{"formula": "Ba3Cl2Ho2O5", "sg": "I4/mmm, no. 139", "case": "(001) slab", "xc": "r2SCAN", "E_surf [J/m2]": 0.17}
{"formula": "InLa12O48Y11", "sg": "Cm, no. 8", "case": "(001) slab", "xc": "r2SCAN", "E_surf [J/m2]": 0.90}
{"formula": "MnFeGa", "sg": "P63/mmc", "case": "(0001) surface", "xc": "r2SCAN", "remark": "perhaps lowered by a distortion", "E_surf [J/m2]": 1.63}
{"formula": "Mn2Si2Th", "sg": "I4/mmm, no. 139", "case": "(112) slab", "xc": "r2SCAN", "E_surf [J/m2]": 1.58}
{"formula": "B12Ti", "sg": "Fm-3m, no. 225", "case": "(210) slab", "xc": "r2SCAN+rVV10", "remark": "perhaps lowered by a distortion", "E_surf [J/m2]": 2.60}
{"formula": "InNiSn5Y2", "sg": "Amm2, no. 38", "case": "(001) slab, no spin", "xc": "r2SCAN", "E_surf [J/m2]": 0.84}
{"formula": "Pd6P", "sg": "P21/c", "case": "(010) surface", "xc": "r2SCAN", "E_surf [J/m2]": 1.42}
{"formula": "monoclinic iron germanide", "case": "(310) slab", "xc": "r2SCAN", "E_surf [J/m2]": 1.39}
{"formula": "Pd3Te8", "sg": "R-3, no. 148", "case": "(0001) slab", "xc": "r2SCAN+rVV10", "E_surf [J/m2]": 0.54}
{"formula": "orthorhombic heptachromium tricarbide", "case": "(001) slab, no spin", "xc": "PBEsol", "E_surf [J/m2]": 3.29}
{"formula": "ordered HgSe0.5S0.5", "sg": "P-4m2, no. 115", "case": "(112) slab", "xc": "r2SCAN+rVV10", "E_surf [J/m2]": 0.32}
{"formula": "Fe2Ni", "sg": "Cmcm, no. 63", "case": "(021) slab", "xc": "r2SCAN", "E_surf [J/m2]": 2.60}
{"formula": "InTe2", "sg": "Pnnm, no. 58", "case": "(130) slab", "xc": "r2SCAN+rVV10", "E_surf [J/m2]": 0.23}
{"formula": "Au3Bi4Sm3", "sg": "I-43d, no. 220", "case": "(110) slab", "xc": "r2SCAN+rVV10", "E_surf [J/m2]": 1.09}
{"formula": "CuPd3Sc4", "sg": "P4/mmm, no. 123", "case": "(110) slab", "xc": "r2SCAN", "E_surf [J/m2]": 1.32}
{"formula": "Bi2CaMg2", "sg": "P-3m1, no. 164", "case": "(20-21) slab", "xc": "r2SCAN", "E_surf [J/m2]": 0.54}
{"formula": "BiPd", "sg": "P63/mmc, no. 194", "case": "(21-30) slab", "xc": "r2SCAN+rVV10", "E_surf [J/m2]": 0.99}
{"formula": "AgLa3Se7Sn", "sg": "P63, no. 173", "case": "(10-10) slab", "xc": "r2SCAN+rVV10", "E_surf [J/m2]": 0.68}
{"formula": "strontium hydroxide iodide (Sr(OH)I)", "sg": "Pnma, no. 62", "case": "(100) slab", "xc": "r2SCAN", "E_surf [J/m2]": 0.28}
{"formula": "CdMgPt", "sg": "P63/mmc, no. 194", "case": "(11-20) slab", "xc": "r2SCAN", "E_surf [J/m2]": 0.99}
{"formula": "AlFe2Ti", "sg": "Fm-3m, no. 225", "case": "(210) slab", "xc": "r2SCAN", "E_surf [J/m2]": 2.15}
{"formula": "Ni3B", "sg": "Pnma", "case": "(201) surface, no spin", "xc": "r2SCAN+rVV10", "E_surf [J/m2]": 2.93}
{"formula": "NaPt4Si4", "sg": "I422, no. 97", "case": "(100) slab", "xc": "r2SCAN", "E_surf [J/m2]": 1.11}
{"formula": "Ge3Ta5", "sg": "I4/mcm, no. 140", "case": "(112) slab", "xc": "r2SCAN", "E_surf [J/m2]": 2.11}
{"formula": "Hf4ZnGa11", "sg": "P4mm", "case": "(101) surface", "xc": "r2SCAN", "E_surf [J/m2]": 1.41}
{"formula": "MgAl2O4 spinel", "sg": "Fd-3m", "case": "(110) surface", "xc": "r2SCAN", "E_surf [J/m2]": 2.06, "measured": "MgAl2O4 (spinel, Fd-3m): mean surface energy = 1.8 J/m² (surface enthalpy, average over faces, derived indirectly, oxide melt solution calorimetry)"}
{"formula": "Ti3Ta2MoB4", "sg": "Amm2", "case": "(122) surface", "xc": "r2SCAN", "E_surf [J/m2]": 2.96}
{"formula": "Ge32PdSi31", "sg": "P-43m, no. 215", "case": "(211) slab", "xc": "r2SCAN", "E_surf [J/m2]": 1.32}
{"formula": "Ag2InGaSe4", "sg": "I-4", "case": "(101) surface", "xc": "r2SCAN", "E_surf [J/m2]": 0.34}
{"formula": "GeO8Ti3", "sg": "P2/m, no. 10", "case": "(100) slab", "xc": "r2SCAN", "E_surf [J/m2]": 0.94}
{"formula": "Al7Gd8O24Si", "sg": "P-1, no. 2", "case": "(20-3) slab", "xc": "r2SCAN", "E_surf [J/m2]": 1.47}
{"formula": "D024 ZrPd3", "sg": "P63/mmc", "case": "(0001) surface", "xc": "r2SCAN", "E_surf [J/m2]": 1.72}